DFT results

compound, symmetry, case, method, mean electron mass [m_e]
Sn2TeO5, P-42_1c, -, DFT (PBEsol), 2.39
W2Mo2SeTe7, P3m1, +1% uniaxial strain along [1-100], r2SCAN+rVV10, 0.72
LaLiCdAs2, P3m1, "+1.5% biaxial strain in the (0001) plane, other dimensions held", hybrid DFT (HSE06), 0.54
C2H6S2, P2_12_12_1, +3% shear strain between [100] and [010], HISS, 1.41